Calculated properties

r²SCAN+rVV10 run on bare Ru(0001), reaction Hf(OtBu)4 → C16H35HfO4* + H* (by C-H scission; Hf(OtBu)4 = tetrakis(tert-butoxo)hafnium) at a full inhibitor layer of (dimethylamino)trimethylsilane (bound by SiMe3(NMe2) → SiC5H14N* + ½ H2; 1.9 per nm²), 1.57 nm² cell (remark: an unconfirmed saddle; the inhibitors move aside, over an unknown barrier) finished: transition-state Bader charge of the reacting Ru atom = 0.06 e, transition-state Bader charge of the reacting C atom = -0.18 e, transition-state Bader charge of the reacting H atom = -0.06 e